First-principles data

According to PBEsol, GaHfMoZr (P4mm, No. 99) has an electronic DOS in a window of about ±0.2 eV centered on the Fermi energy of 0.601 states/eV per atom, a mean Fermi velocity ⟨vF⟩ of 4.074 10⁵ m/s, a VRH shear modulus G of 56.17 GPa, an E_VRH of 148.8 GPa, a C11 of 225.5 GPa and a C12 of 116.0 GPa. At the LDA level, fluorite-type cobalt disilicide (Fm-3m, No. 225) (-1% uniaxial strain parallel to [111]) shows an electronic DOS in a window of about ±0.2 eV centered on the Fermi energy of 0.334 states/eV per atom, a mean Fermi velocity ⟨vF⟩ of 7.565 10⁵ m/s, a strain energy of 1.080 meV atom⁻¹ and an applied uniaxial stress (σ > 0 for tension) of -2.744 GPa. At the BEEF-vdW level, HfTiSe2Te2 (P-3m1) (+1.5% uniaxial strain along [11-20], other dimensions held) shows an electronic DOS in a window of about ±0.2 eV centered on the Fermi energy of 0.485 states/eV per atom, a strain energy of 1.191 meV atom⁻¹ and an applied uniaxial stress (σ > 0 for tension) of 1.140 GPa. At the OFR2 level, Nb3Ru (Fm-3m, No. 225) shows an electronic DOS in a window of about ±0.2 eV centered on the Fermi energy of 0.570 states/eV per atom and a mean Fermi velocity ⟨vF⟩ of 5.373 10⁵ m/s.